Simulation summary

CCSD(T)//ωB97X-D3(BJ) run on electron-impact ion-pair formation from gas-phase GaO(OH) giving Ga(OH)⁺ and O⁻ (remark: not checked against measurements) finished: reaction threshold energy from thermochemistry at 0 K = 11.56 eV
HSE06 on r2SCAN geometries run on amorphous phase of In-Ga-Zn-O with 2:1:2 cation stoichiometry, In atom (bonded to 4 O and 1 H; to 5 O without the defect; 1.95 Å from the defect) at an O vacancy holding one H (charge +1; as H on metal; the missing O was bonded to 3 In and 1 Zn; nearest metals Zn at 1.8 Å, In at 2.2 Å, In at 2.4 Å, In at 2.6 Å and In at 3.2 Å) (remark: such values missed their lab check, which had only other elements; a learned potential made the glass) finished: ¹¹⁵In NMR quadrupolar coupling parameter C_Q = 284 MHz
optB88-vdW//rev-vdW-DF2 run on C6H6 adsorbed on Mo(110), slab cell with a surface area of 1.12 nm² (remark: not checked against measurements; a forced packing, past saturation) finished: coverage-averaged adsorption energy at 3.6/nm², per adsorbate, negative when stable = -1.33 eV
DFT (r2SCAN) run on polar Pca2₁ phase of Hf0.5Zr0.5O2 with 12.5 cat.% Nb and N on 6.25% of anion sites, stress-free cell, one SQS of composition Hf14Zr14Nb4O60N4, uniform +P to -P reversal, polar ↔ spacer layers (remark: not checked against measurements) finished: energy of the polarization-reversed state with respect to the starting state, for a fixed dopant arrangement = 28.7 meV per formula unit, half the switched polarization along c = 53.9 μC cm⁻²
r2SCAN+rVV10 run on Si(100)-(2×1):H,OH with one of each on every dimer and all OH along the same edge of the row, O atom (in CH4O2S, which has no bond to the surface; bonded to H and S; donating an H bond to O) of reacted MeSO3H (split into CH4O2S (with no bond to the surface) and O (on Si)), coverage = 0.85/nm2 (remark: other products may be lower) finished: internuclear distance of the oxygen-hydrogen bond = 0.98 Å, internuclear distance of the oxygen-sulfur bond = 1.64 Å, H···acceptor distance of the hydrogen bond donated to O = 1.87 Å, vertical position with respect to the top non-H surface atom prior to adsorption = 2.3 Å
HSE06 + one-dimensional multiphonon theory run on monoclinic HfO2 (P21/c), interstitial B, net spin 1 μB at charge +2 and 0 μB at charge +1, in a metastable form at charge +2 (remark: one charge is never the lowest (negative U); the host also self-traps holes; such values missed their lab check badly, and real capture can be far faster) finished: direct MPE hole capture cross section at room temperature (initial charge +1) = 1.5e-22 cm², direct MPE hole capture cross section at 150 K (initial charge +1) = 2.3e-24 cm², direct MPE hole capture cross section at 450 K (initial charge +1) = 2.8e-21 cm², direct multiphonon hole capture coefficient at room temperature for the defect in charge state +1 = 9.7e-16 cm³/s, activation energy of the hole capture cross section near 300 K for charge state +1 = 0.18 eV
rev-vdW-DF2//r2SCAN+rVV10 run on amorphous Si3N4 with surface densities of 4.3 NH2 and 4.3 NH per nm², reaction [C5H7O2]* + Ru(tmm)(CO)3 → [C5H7O2]Ru(tmm)(CO)2* + CO (Ru(tmm)(CO)3 = tricarbonyl(trimethylenemethane)ruthenium) at a full inhibitor layer of acetylacetone (enol) (bound by Hacac + NH2* → C5H7O2* + NH3; 3.4 per nm²), in-plane cell area 1.16 nm² (remark: not checked against measurements; from a constrained structure, not a true saddle; its edge-sharing tetrahedra may be unusually reactive; one patch of a glass that a learned potential made; the slab has a lower form) finished: TS energy relative to separated reactants = 1.43 eV, ΔE‡ (from the adsorbed state) = 1.85 eV
r2SCAN+rVV10 run on zb-AlN:Ca,Si with Ca on 8.33% and Si on 8.33% of cation sites, fully relaxed Al40Ca4Si4N48 supercell, one special quasi-random structure finished: effective coordination number of Al = 3.9, average bond length of Al = 1.895 Å, effective coordination number of Si = 3.9, average bond length of Si = 1.780 Å, effective coordination number of Ca = 4.0, average bond length of Ca = 2.220 Å